Calculated properties

Ba3Ta4TcO15 (P4/mbm, No. 127) by r2SCAN → shear modulus G 105 GPa, Young's modulus 264 GPa
CsBO2 (I4/mcm, No. 140) by r2SCAN → shear modulus G 10 GPa, Young's modulus 25 GPa
Ba2CrMn2P2O2 (P4/mmm, No. 123) by r2SCAN → shear modulus G 50 GPa, Young's modulus 121 GPa
Ti2Si2O7 (P-1, No. 2) by r2SCAN+U → shear modulus G 74 GPa, Young's modulus 193 GPa
HgCdGeSiP4 (I-4, No. 82) by r2SCAN+rVV10 → shear modulus G 41 GPa, Young's modulus 106 GPa
TaNbIr6 (Fm-3m, No. 225) by r2SCAN → shear modulus G 227 GPa, Young's modulus 558 GPa
CoBe4Ga (F-43m, No. 216) by r2SCAN → shear modulus G 152 GPa, Young's modulus 347 GPa
MnFeO3 (Cc, No. 9) by r2SCAN+U → shear modulus G 75 GPa, Young's modulus 199 GPa
2H-WSe2 (P63/mmc, No. 194) by r2SCAN+rVV10 → shear modulus G 38 GPa, Young's modulus 92 GPa [observed: WSe2 (P63/mmc): Young's modulus = 258.6 GPa (monolayer)]
SiB20P20 (P1, No. 1) by r2SCAN → shear modulus G 168 GPa, Young's modulus 378 GPa
Fe4Rh3Pd (P4/mmm, No. 123) by r2SCAN → shear modulus G 55 GPa, Young's modulus 152 GPa
LiNb2B6 (P6/mmm, No. 191) by r2SCAN → shear modulus G 226 GPa, Young's modulus 518 GPa
Fe2TcO5 (P-3c1) by r2SCAN+U → shear modulus G 89 GPa, Young's modulus 233 GPa
W3CrPt8 (Pmmm) by r2SCAN → shear modulus G 135 GPa, Young's modulus 349 GPa
Nb5Ga3 (I4/mcm, No. 140) by PBEsol → shear modulus G 84 GPa, Young's modulus 219 GPa
La3Zn3Si2 (Cmcm, No. 63) by r2SCAN → shear modulus G 39.3 GPa, Young's modulus 97 GPa
Cr5Nb2W2O18 (P-421m, No. 113) by r2SCAN+U → shear modulus G 112 GPa, Young's modulus 290 GPa
Sr2PtGe (Amm2, No. 38) by r2SCAN+rVV10 → shear modulus G 18 GPa, Young's modulus 47 GPa
Ca3LaNi2Co2N4 (Cmm2, No. 35) by PBEsol → shear modulus G 58 GPa, Young's modulus 150 GPa
LiZn2ScS4 (P3m1) by r2SCAN → shear modulus G 24 GPa, Young's modulus 64 GPa
Zr3Nb2Sn2As (P4/mmm) by r2SCAN → shear modulus G 40 GPa, Young's modulus 110 GPa
CoAlB3O7(OH) (Cmce, No. 64) by r2SCAN → shear modulus G 178 GPa, Young's modulus 434 GPa
HgNb2O6 (Pbcn, No. 60) by r2SCAN+rVV10 → shear modulus G 41 GPa, Young's modulus 113 GPa
CoAlSi (P21/m, No. 11) by r2SCAN → shear modulus G 88 GPa, Young's modulus 222 GPa
Zr2Re2OsZn (Cmcm, No. 63) by r2SCAN → shear modulus G 92 GPa, Young's modulus 243 GPa
Cu2Fe2TeSe3 (C2) by r2SCAN → shear modulus G 20 GPa, Young's modulus 54 GPa
Nb2V3Sb4 (C2/m, No. 12) by r2SCAN → shear modulus G 49 GPa, Young's modulus 121 GPa
TiV5Ga2 (P-4m2, No. 115) by PBEsol → shear modulus G 32 GPa, Young's modulus 90 GPa
Y2BeO4 (Pnma, No. 62) by r2SCAN → shear modulus G 64 GPa, Young's modulus 163 GPa
NaLa2Os3O11 (Pn-3, No. 201) by r2SCAN → shear modulus G 46 GPa, Young's modulus 125 GPa
Hf2TaC2N (P4/nmm, No. 129) by r2SCAN → shear modulus G 202 GPa, Young's modulus 489 GPa
CsCuZnF6 (Cm, No. 8) by r2SCAN+U → shear modulus G 31 GPa, Young's modulus 80 GPa